Crystal	Case	Method	Remark	Result
amorphous Ga-Zn mixed oxide with a molar Ga-to-Zn ratio of 2:1	16 O atoms (those within 4 Å of the defect) at an O vacancy holding two H (charge 0; as two H on metals; the missing O was bonded to 2 Ga and 1 Zn; nearest metals Ga at 2.0 Å, Zn at 2.0 Å, Ga at 2.3 Å, Ga at 3.2 Å and Ga at 3.2 Å)	r2SCAN meta-GGA	not checked against measurements; a learned potential made the glass	mean initial-state ΔE_B(O 1s) relative to the same atoms with no defect 0.28 eV
a-In–Ga–Zn–O with cation ratio In:Ga:Zn = 4:2:3	13 O atoms (those within 4 Å of the defect) at an O vacancy (charge 0; the missing O was bonded to 1 In, 1 Ga and 1 Zn; nearest metals Ga at 1.7 Å, Zn at 1.9 Å, In at 2.4 Å, Zn at 3.0 Å and Zn at 3.5 Å)	r2SCAN meta-GGA	not checked against measurements; a learned potential made the glass	mean initial-state ΔE_B(O 1s) relative to the same atoms with no defect 0.03 eV
amorphous Ga-Zn mixed oxide with a molar Ga-to-Zn ratio of 1:1	11 non-hydroxyl O atoms (those within 4 Å of the defect) at interstitial H (charge -1; as a hydroxyl; nearest metals Zn at 2.2 Å, Zn at 2.3 Å, Ga at 2.4 Å, Ga at 2.5 Å and Zn at 2.6 Å)	r2SCAN meta-GGA	not checked against measurements; a learned potential made the glass; metals trap two of the electrons; includes a lasting rearrangement of the glass; without the cell's charged background, about 0.2 eV higher per unit of positive charge	mean initial-state ΔE_B(O 1s) relative to the same atoms with no defect 0.08 eV
amorphous In-Ga-Zn oxide (In:Ga:Zn = 3:1:1)	12 non-hydroxyl O atoms (those within 4 Å of the defect) at interstitial H (charge +1; as a hydroxyl; nearest metals In at 2.6 Å, Ga at 2.7 Å, In at 2.7 Å, In at 2.8 Å and In at 2.8 Å)	r2SCAN meta-GGA	not checked against measurements; a learned potential made the glass; without the cell's charged background, about 0.2 eV higher per unit of positive charge	mean initial-state ΔE_B(O 1s) relative to the same atoms with no defect 0.14 eV
amorphous In-Ga-Zn oxide (In:Ga:Zn = 1:3:6)	10 non-hydroxyl O atoms (those within 4 Å of the defect) at interstitial H (charge -1; as a hydroxyl; nearest metals Zn at 2.3 Å, Zn at 2.3 Å, Zn at 2.6 Å, Zn at 2.7 Å and In at 2.8 Å)	r2SCAN meta-GGA	not checked against measurements; a learned potential made the glass; metals trap two of the electrons, and in HSE06 such forms are almost never as stable as charge +1; without the cell's charged background, about 0.2 eV higher per unit of positive charge	mean initial-state ΔE_B(O 1s) relative to the same atoms with no defect -0.11 eV
a-In–Ga–Zn–O with cation ratio In:Ga:Zn = 1:1:2	10 O atoms (those within 4 Å of the defect) at an O vacancy (charge 0; the missing O was bonded to 1 In and 2 Zn; nearest metals Zn at 1.9 Å, Zn at 2.0 Å, Ga at 2.7 Å, In at 2.7 Å and Zn at 3.5 Å)	r2SCAN meta-GGA	not checked against measurements; a learned potential made the glass	mean initial-state ΔE_B(O 1s) relative to the same atoms with no defect 0.13 eV
amorphous In-Ga mixed oxide with a molar In-to-Ga ratio of 1:2	15 non-hydroxyl O atoms (those within 4 Å of the defect) at interstitial H (charge +1; as a hydroxyl; nearest metals Ga at 2.3 Å, Ga at 2.7 Å, In at 2.7 Å, Ga at 2.8 Å and Ga at 2.9 Å)	r2SCAN meta-GGA	not checked against measurements; a learned potential made the glass; includes a lasting rearrangement of the glass; without the cell's charged background, about 0.2 eV higher per unit of positive charge	mean initial-state ΔE_B(O 1s) relative to the same atoms with no defect 0.02 eV
amorphous In-Zn mixed oxide with a molar In-to-Zn ratio of 1:5	15 O atoms (those within 4 Å of the defect) at an O vacancy holding one H (charge +1; as H on metal; the missing O was bonded to 1 In and 3 Zn; nearest metals Zn at 2.1 Å, Zn at 2.2 Å, Zn at 2.4 Å, In at 2.4 Å and Zn at 3.1 Å)	r2SCAN meta-GGA	not checked against measurements; a learned potential made the glass; without the cell's charged background, about 0.2 eV higher per unit of positive charge	mean initial-state ΔE_B(O 1s) relative to the same atoms with no defect 0.19 eV
Pt(111)/a-ZrO2/Pt(111)	model's 50 O atoms bonded to three Zr in the amorphous ZrO2 in a stack	PBEsol on r2SCAN geometries	atoms' shifts narrowly missed their lab check; one small model of the interface; the shift's zero is unsure by a few tenths of an eV	average initial-state O 1s core-level shift relative to the mean line in amorphous ZrO2 3 to 5.5 Å from the metal -0.14 eV; minimum O 1s initial-state CLS with respect to the average line position 3–5.5 Å from the metal in a-ZrO2 -0.66 eV; maximum O 1s initial-state CLS with respect to the average line position 3–5.5 Å from the metal in a-ZrO2 0.38 eV
amorphous In-Zn oxide (In:Zn = 1:2)	14 O atoms (those within 4 Å of the defect) at an O vacancy holding one H (charge -1; as H on metal; the missing O was bonded to 4 Zn; nearest metals Zn at 1.6 Å, Zn at 1.6 Å, Zn at 1.8 Å, Zn at 2.1 Å and Zn at 3.3 Å)	r2SCAN meta-GGA	not checked against measurements; a learned potential made the glass; it may ionize in a larger cell; metals trap two of the electrons, and in HSE06 such forms are almost never as stable as charge +1; without the cell's charged background, about 0.2 eV higher per unit of positive charge	mean initial-state ΔE_B(O 1s) relative to the same atoms with no defect -0.11 eV
amorphous In-Zn mixed oxide with a molar In-to-Zn ratio of 1:1	11 non-hydroxyl O atoms (those within 4 Å of the defect) at interstitial H (charge -1; as a hydroxyl; nearest metals Zn at 2.5 Å, Zn at 2.5 Å, In at 2.6 Å, In at 2.9 Å and In at 3.1 Å)	r2SCAN meta-GGA	not checked against measurements; a learned potential made the glass; it may ionize in a larger cell; metals trap two of the electrons, and in HSE06 such forms are almost never as stable as charge +1; includes a lasting rearrangement of the glass; without the cell's charged background, about 0.2 eV higher per unit of positive charge	mean initial-state ΔE_B(O 1s) relative to the same atoms with no defect 0.00 eV
amorphous Ga-Zn mixed oxide with a molar Ga-to-Zn ratio of 5:1	14 O atoms (those within 4 Å of the defect) at an O vacancy (charge 0; the missing O was bonded to 3 Ga; nearest metals Ga at 1.6 Å, Ga at 1.7 Å, Ga at 2.1 Å, Zn at 2.8 Å and Ga at 3.0 Å)	r2SCAN meta-GGA	not checked against measurements; a learned potential made the glass	mean initial-state ΔE_B(O 1s) relative to the same atoms with no defect -0.07 eV
amorphous Ga-Zn oxide (Ga:Zn = 1:5)	10 non-hydroxyl O atoms (those within 4 Å of the defect) at interstitial H (charge -1; as a hydroxyl; nearest metals Ga at 2.2 Å, Ga at 2.5 Å, Zn at 2.6 Å, Zn at 2.6 Å and Zn at 2.9 Å)	r2SCAN meta-GGA	not checked against measurements; a learned potential made the glass; it may ionize in a larger cell; metals trap two of the electrons, and in HSE06 such forms are almost never as stable as charge +1; without the cell's charged background, about 0.2 eV higher per unit of positive charge	mean initial-state ΔE_B(O 1s) relative to the same atoms with no defect -0.07 eV
amorphous In-Ga-Zn oxide (In:Ga:Zn = 2:3:1)	11 O atoms (those within 4 Å of the defect) at an O vacancy holding one H (charge -1; as H on metal; the missing O was bonded to 2 In, 1 Ga and 1 Zn; nearest metals In at 2.1 Å, Zn at 2.1 Å, Ga at 2.3 Å, In at 2.9 Å and Ga at 3.4 Å)	r2SCAN meta-GGA	not checked against measurements; a learned potential made the glass; it may ionize in a larger cell; metals trap two of the electrons, and in HSE06 such forms are almost never as stable as charge +1; without the cell's charged background, about 0.2 eV higher per unit of positive charge	mean initial-state ΔE_B(O 1s) relative to the same atoms with no defect 0.09 eV
amorphous Ga2O3	15 O atoms (those within 4 Å of the defect) at an O vacancy (charge +2; the missing O was bonded to 3 Ga; nearest metals Ga at 1.6 Å, Ga at 2.1 Å, Ga at 2.2 Å, Ga at 3.1 Å and Ga at 3.3 Å)	r2SCAN meta-GGA	not checked against measurements; a learned potential made the glass; includes a lasting rearrangement of the glass; without the cell's charged background, about 0.2 eV higher per unit of positive charge	mean initial-state ΔE_B(O 1s) relative to the same atoms with no defect 0.02 eV
amorphous InGaZnO4 of low density (4.75 g/cm³)	10 O atoms (those within 4 Å of the defect) at an O vacancy (charge 0; the missing O was bonded to 2 In and 1 Ga; nearest metals Ga at 1.4 Å, In at 2.0 Å, In at 2.0 Å, Ga at 3.1 Å and Zn at 3.1 Å)	r2SCAN meta-GGA	not checked against measurements; a learned potential made the glass	mean initial-state ΔE_B(O 1s) relative to the same atoms with no defect -0.16 eV
a-In–Ga–Zn–O with cation ratio In:Ga:Zn = 2:1:2	11 O atoms (those within 4 Å of the defect) at interstitial H (charge -1; as H on metal; nearest metals Zn at 1.7 Å, Zn at 1.7 Å, In at 3.2 Å, In at 3.2 Å and Zn at 3.5 Å)	r2SCAN meta-GGA	not checked against measurements; a learned potential made the glass; usually not the lowest form at this charge; without the cell's charged background, about 0.2 eV higher per unit of positive charge	mean initial-state ΔE_B(O 1s) relative to the same atoms with no defect 0.02 eV